Calculated properties

[GW (G0W0@PBE)] Zn2SeS (space group P-4m2), +2% biaxial strain in the (001) plane: calculated smallest direct gap = 2.539 eV